optB88-vdW predicts that W2Mo2SeSTe6 (Cm) has an energy relative to the composition-weighted average of WMoSTe3 and WMoSeTe3 in their Imm2 forms of 0.338 meV/atom.